{"compound": "Mn4S8Ti", "space_group": "R-3m", "method": "r²SCAN", "heat of formation [eV per atom]": -0.98}
{"compound": "Fe3Co", "space_group": "Cmcm", "method": "r²SCAN", "heat of formation [eV per atom]": -0.12}
{"compound": "Au2Ca5Cu", "space_group": "Pbam", "method": "r²SCAN", "heat of formation [eV per atom]": -0.45}
{"compound": "AgCaCoF6", "space_group": "Cc", "method": "r2SCAN+U", "heat of formation [eV per atom]": -2.59}
{"compound": "KCaAsO4·8H2O", "space_group": "Amm2", "method": "r2SCAN+rVV10", "heat of formation [eV per atom]": -1.37}
{"compound": "Au4Ga4Rb", "space_group": "I4/m", "method": "r²SCAN", "heat of formation [eV per atom]": -0.34}
{"compound": "AgLaSe3Sn", "space_group": "P21/m", "method": "r2SCAN+rVV10", "heat of formation [eV per atom]": -1.12}
{"compound": "Sr3In8Sn3", "space_group": "Immm", "method": "r²SCAN", "heat of formation [eV per atom]": -0.38}